First-principles data

* orthorhombic LiAlMo2N4 (Pnnm, #58): r²SCAN magnetic moment 0.00 Bohr magnetons per atom
* orthorhombic Zn15PdTe15(010) surface (Pmn21, #31): PET-MAD MLIP molecular adsorption energy of H2S (MLIP-relaxed structures) -0.75 eV
* orthorhombic TcGaGe (Cmcm, #63): PBEsol atomic volume 14.2 Å3/atom
* tetragonal SrC2 (I4/mmm): r2SCAN, without spin-orbit coupling, over all directions effective mass of electrons 0.48 m0
* PtGe2 (Cmce): r²SCAN density 10.86 g cm⁻³, signed distance to the hull of all other phases (positive above) 52 meV atom⁻¹, E_coh 4.76 eV/atom, DOS at the Fermi level 0.20 per eV per atom
* monoclinic KSiAsTe (P21/c, #14): HSE06 computed energy gap 2.29 eV
* monoclinic Mg5Ga2Se8 (P2, #3): r²SCAN magnetic moment 0.00 Bohr magnetons per atom
* tetragonal RuNbO4 (I41md, #109): r²SCAN (remark: the magnetic order is undecided) largest site-resolved magnetic moment 0.59 μ_B, Js 0.17 T, Fermi-level spin polarization magnitude 100 %, energy of the lowest non-ferromagnetic order relative to the ferromagnetic state 4 meV per magnetic atom
* Ti4N5 (I4/m): r²SCAN density 4.74 g cm⁻³, signed distance to the hull of all other phases (positive above) 43 meV atom⁻¹, E_coh 6.47 eV/atom, DOS at the Fermi level 0.22 per eV per atom
* Y4As2S3 (P-3m1): r2SCAN+rVV10 bulk modulus B 43 GPa
* HP-Bi2O3: r²SCAN formation energy from the elements -1.25 eV/atom [experiment: Bi2O3 (P21/c): formation enthalpy -577 kJ/mol (298 K)]
* Y2Zr2N3 (C2/m), neutral N vacancy: r²SCAN vacancy-induced change in total magnetic moment 0.00 μ_B